Calculated properties

Ga1 Si2 Y2 (P4/mbm), point defect Zn_{Ga}, sublattice concentration 1/6 by HISS -> density of states within about 0.4 eV of the Fermi level 0.265 states/eV per atom
Ta2Ge (Pnma), (100) surface, 6.8 Å film by r2SCAN meta-GGA -> density of states within about 0.2 eV of the Fermi level 0.608 states/eV per atom
Pd6Au5Ag (P2/m) by HSE06 hybrid DFT -> computed band gap 0.00 eV
NiAs-type niobium(II) sulfide(10-10) (P6_3/mmc), 14.1 Å thin film by r2SCAN meta-GGA -> work function 4.15 eV
In3 Te4 (R-3m), point defect Nb_{In} (site 1 of 2), sublattice concentration 1/12 by HISS -> density of states within about 0.4 eV of the Fermi level 0.302 states/eV per atom
Cr1 Cs4 Te4(110) (I-42m), 15.9 Å thin film by HSE06 hybrid DFT (remark: doubtful: the step to a band edge, which was taken from another method's bands, may not hold here) -> computed band gap 1.15 eV
Cr1 Fe17 Ge6 (C2) by GGA-PBEsol -> lattice constant a 9.694 Å, lattice constant b 8.778 Å, lattice constant c 6.531 Å
MgPt6Pd (Fm-3m), Al substituting for Mg, 1 in 4 by HSE06 hybrid DFT -> substitution energy -0.30 eV